Sc4As3Te (Cmmm) / r2SCAN / magnetic moment: 0.0 μB per atom
WC-type molybdenum mononitride / r2SCAN / magnetic moment: 0.0 μB per atom
Bi2Po5 (R-3m) / r²SCAN+D4 / magnetic moment: 0.0 μB per atom
KAcTe2 (Fd-3m) / r²SCAN+rVV10 / magnetic moment: 0.0 μB per atom